Computed values

In3GaAl4N8 (space group P1) by DFT-PBE → mixing energy relative to GaAlN2 and InAlN2 in the Cm structure 12.73 meV/atom